ScCu3Ga2 (P6/mmm)
functional: r²SCAN
remark: the magnetic order is undecided
largest site-resolved magnetic moment: 0.10 Bohr magnetons
μ_0M_s: 0.01 T
magnitude of the spin polarisation of the Fermi-level density of states: 14 %
E(lowest non-FM order) − E(FM): -2 meV per magnetic atom